PBEsol on r2SCAN geometries gives dissolved Al in NbSi2 (P6222) (rich limits set by the pure elements or spontaneous vacancies, ignoring other compounds) (remark: the same calculation in r2SCAN missed its lab check) a Nb-rich equilibrium activation enthalpy of diffusion via V_Si, with its most stable site as the zero of energy of 2.60 eV and an equilibrium activation energy Q for diffusion via Si vacancies in the Si-rich limit, measured from its lowest-energy site of 3.59 eV.